DFT results

Formula	Space group	System	Method	Remark	Result
AlPSe<sub>3</sub>	R3, No. 146	-	PET-OMAD-S+D3(BJ) (machine-learned potential)	-	formation energy -0.37 eV/atom
Ba2Au4In3Sb	P-4m2	-	r²SCAN	-	density of states within about 0.4 eV of the Fermi level 0.499 states/eV per atom
HfSe<sub>3</sub>	P2<sub>1</sub>/m, No. 11	Rh<sub>Hf</sub> center, site fraction 1/8	TM	doubtful: it includes the strain energy of another functional's geometry	substitution energy 4.54 eV
rock-salt SnSe	Fm-3m, No. 225	Vac<sub>Sn</sub><sup>×</sup> center, supercell size: 32 atoms, chemical potential limit: Sn-rich	PBEsol	doubtful	formation energy 1.24 eV
PbPdTi	F-43m, No. 216	Pb<sub>Pd</sub><sup>×</sup> center, pure-element reservoirs, 24-atom supercell	PET-OMat-S+D3(BJ) (machine-learned potential)	-	formation energy 3.97 eV
Bi<sub>5</sub>Ba<sub>8</sub>Se	I-4, No. 82	Ba<sub>i</sub><sup>×</sup> center, supercell size: 28 atoms	LDA	-	density of states within about 0.4 eV of the Fermi level 0.077 states/eV per atom
Al<sub>4</sub>GaIr<sub>5</sub>	P4/mmm, No. 123	Ga<sub>Ir</sub><sup>×</sup> center (site 1 of 3), supercell size: 40 atoms	r2SCAN+D3(BJ)-ATM	-	density of states within about 0.4 eV of the Fermi level 0.345 states/eV per atom
Mo<sub>3</sub>TaGe<sub>4</sub>Si<sub>4</sub>	Pm, No. 6	Ga<sub>Si</sub> center (next to 3 Ge, 3 Mo, 2 Si and 1 Ta), Ga doping level: 25%	r²SCAN	-	lattice constant a 6.291 Å; lattice constant b 3.374 Å; lattice constant c 8.701 Å; mean distance from the doped site to its 9 nearest neighbours 2.656 Å; change in volume per atom 1.555 %